Calculated properties

Formula & System & Theory & Remark & Result \\
\hline
the reaction Ti(N(CH3)2)2Cl2* → Ti(N(CH3)2)Cl2* + N(CH3)2* on Si-terminated C49-TiSi2(021) (axes a < c < b) & - & RPBE//rev-vdW-DF2 & this method puts whole depositions too far uphill & ΔE of reaction with adsorbates at infinite separation -0.53 eV \\
decomposition step of surface-bound cyclic C(CHCHO)CHCHCHCH to cyclic C(CHCO)CHCHCHCH plus adsorbed H on Rh(100) & - & rev-vdW-DF2 & not checked against measurements & ΔE of reaction with adsorbates at infinite separation -0.03 eV \\
glassy ZrO2 & reaction Zr-O + H2S → Zr-SH + H-O of one molecule with one Zr-O bond, at one 2.01 Å bond picked for a low transition state, with the attacked Zr bonded to 6 O, and the leaving O to 3 Zr at angles of 99° and 151° to the bond & rev-vdW-DF2 on r2SCAN+rVV10 geometries & the same calculation in r2SCAN+rVV10 missed its lab check on reaction energies; a learned potential made the glass; other bonds change too; the search is unsure in glasses with a metal; the attacked bond doesn't fully break & reaction energy relative to the gas-phase molecule and the pristine glass (negative = exothermic) 0.51 eV \\
SiBrCl* → SiCl* + Br* on the Mo/Si-terminated (110) surface of tetragonal MoSi2 & - & RPBE//rev-vdW-DF2 & not checked against measurements & ΔE of reaction with adsorbates at infinite separation -0.37 eV \\
the reaction Si2H6* → SiH3SiH2* + H* on Ni/Si-terminated NiSi(111) precovered with 1.3 iPr-amd per nm² & 1.54 nm² cell, iPr-amd: N,N'-diisopropylacetamidinate & RPBE//rev-vdW-DF2 & not checked against measurements; an adsorbed state may be short-lived & ΔE of reaction with adsorbates at infinite separation -0.61 eV \\
adsorbed Al(C2H5)Cl → adsorbed Al(C2H5) + adsorbed Cl on η2-CuAl(001) with Al/Cu termination, lattice axes labelled so that b < c < a & - & RPBE//rev-vdW-DF2 & this method puts whole depositions too far uphill & ΔE of reaction with adsorbates at infinite separation -0.05 eV \\
amorphous LaAlO3 & reaction Al-O + NH3 → Al-NH2 + H-O of one molecule with one Al-O bond, at one 1.81 Å bond picked as typical, with the attacked Al bonded to 4 O, and the leaving O to 2 Al and 2 La at angles of 94°, 97° and 158° to the bond & rev-vdW-DF2 on r2SCAN+rVV10 geometries & the same calculation in r2SCAN+rVV10 missed its lab check on reaction energies; a learned potential made the glass; other bonds change too; the search is unsure in glasses with a metal; the attacked bond doesn't fully break; the search may have missed a lower form & reaction energy relative to the gas-phase molecule and the pristine glass (negative = exothermic) 2.13 eV \\
surface reaction SiCl4* → SiCl3* + Cl* on silicon-terminated NiSi2(111) precovered with 3.5 CH3/nm² & 1.15 nm² cell & r2SCAN+rVV10//rev-vdW-DF2 & not checked against measurements & ΔE of reaction with adsorbates at infinite separation -0.86 eV \\